DFT results

| Crystal | Space group | Functional | Result |
|---|---|---|---|
| TaNbRu2Sb2 | Pm | r²SCAN | formation enthalpy -0.50 eV/atom |
| C22H12Cl2N2O | P-1, No. 2 | r2SCAN+rVV10 | EFG Vzz (O) -18.0 ×10²¹ V/m²; quadrupole asymmetry parameter for oxygen 0.21; absolute value of the nuclear quadrupole coupling constant of oxygen 11.2 MHz; frequency of the uppermost O NQR line 3.32 MHz |
| SrRh2O4 | Pmmn, No. 59 | HSE | calculated minimum direct band gap 3.21 eV; calculated band gap with SOC 3.17 eV |
| La2Fe12P7 | Pm | r²SCAN | volume per atom 13.7 A^3/atom |
| Ca2Ni5Ga4 | Fmmm | r²SCAN | absorption cross section per unit volume of a small sphere in water from 400 to 700 nm 23 μm²/μm³; absorption cross section per unit volume of a small sphere in water from 700 to 1350 nm 5.3 μm²/μm³ |
| Ca2Fe(BO3)2 | P-1 | r2SCAN+U | elastic constant C44 16.6 GPa; elastic constant C55 49.4 GPa; elastic constant C66 56.9 GPa; elastic constant C14 -8.8 GPa; elastic constant C15 26.7 GPa; elastic constant C16 -19.7 GPa |
| CeH2Cl6 | C2/c, No. 15 | r2SCAN+rVV10 shifted to the HSE06 gap | calculated absorption onset energy minus bandgap 0.04 eV; E_onset (direct absorption, α = 10/μm) 2.94 eV; absorption coefficient at 589 nm from direct transitions 0.00 per μm; limiting efficiency of a 0.5-micrometre-thick solar cell based on the direct absorption spectrum 8.0 % |
| 1,4-dichlorobenzene (C6H4Cl2) | P2_1/c, No. 14 | r2SCAN+rVV10 | m*_DOS (electrons) 4.3 mₑ; Nc at room temperature 2.2e+20 cm⁻³; ΔE to next CB 0.00 eV; hole effective mass 6.4 mₑ; density of states effective mass of holes 14 mₑ; effective density of states in the valence band at room temperature 1.3e+21 cm⁻³ |